| Crystal | Case | Theory | Result |
|---|---|---|---|
| gas-phase reaction InH2(OH) → InH2 + OH | - | PBE0-D3(BJ) | In-O bond distance to the departing ligand in the reactant complex 1.994 Å; Σ(Wiberg-Mayer bond orders) to the leaving ligand 0.83; relaxed force constant of the bond that breaks 290 N/m; q_Bader(leaving ligand) in the reactant -0.65 e; vertical bond dissociation energy, electronic energy only 393 kJ mol⁻¹ |
| gas-phase reaction InH2(OiPr) → InH2 + OiPr | - | PBE0-D3(BJ) | In-O bond distance to the departing ligand in the reactant complex 1.987 Å; Σ(Wiberg-Mayer bond orders) to the leaving ligand 0.81; relaxed force constant of the bond that breaks 292 N/m; q_Bader(leaving ligand) in the reactant -0.65 e; vertical bond dissociation energy, electronic energy only 342 kJ mol⁻¹ |
| gas-phase reaction InBr3(OMe2) → InBr3 + Me2O | - | PBE0-D3(BJ) | In-O bond distance to the departing ligand in the reactant complex 2.276 Å; Σ(Wiberg-Mayer bond orders) to the leaving ligand 0.28; relaxed force constant of the bond that breaks 76 N/m; q_Bader(leaving ligand) in the reactant 0.06 e; vertical bond dissociation energy, electronic energy only 105 kJ mol⁻¹ |
| gas-phase reaction InMe2(OiPr) → InMe2 + OiPr | - | PBE0-D3(BJ) | In-O bond distance to the departing ligand in the reactant complex 2.009 Å; Σ(Wiberg-Mayer bond orders) to the leaving ligand 0.75; relaxed force constant of the bond that breaks 260 N/m; q_Bader(leaving ligand) in the reactant -0.68 e; vertical bond dissociation energy, electronic energy only 349 kJ mol⁻¹ |
| gas-phase reaction InCl2(OH) → InCl2 + OH | - | PBE0-D3(BJ) | In-O bond distance to the departing ligand in the reactant complex 1.962 Å; Σ(Wiberg-Mayer bond orders) to the leaving ligand 0.82; relaxed force constant of the bond that breaks 325 N/m; q_Bader(leaving ligand) in the reactant -0.59 e; vertical bond dissociation energy, electronic energy only 339 kJ mol⁻¹ |
| gas-phase reaction In(dmae)3 → In(dmae)2 + dmae | dmae: 2-dimethylaminoethoxo | PBE0-D3(BJ) | In-O bond distance to the departing ligand in the reactant complex 2.046 Å; In-N bond distance to the departing ligand in the reactant complex 2.612 Å; Σ(Wiberg-Mayer bond orders) to the leaving ligand 0.83; q_Bader(leaving ligand) in the reactant -0.63 e; vertical bond dissociation energy, electronic energy only 365 kJ mol⁻¹ |